Simulation summary

ordered Ga₀.₂₅Al₀.₇₅P [P-43m], La at the Al position (LaAl), atomically ordered alloy
functional: DD-RSH-CAM
remark: this charge state isn't settled
nearest-neighbour distance d_NN of La (neighbour: P), charge +1: 2.73 Å
off-centre displacement of the La atom at charge +1: 0.58 Å
nearest-neighbour distance d_NN of La (neighbour: P), charge 0: 2.76 Å
off-centre displacement of the La atom at charge 0: 0.08 Å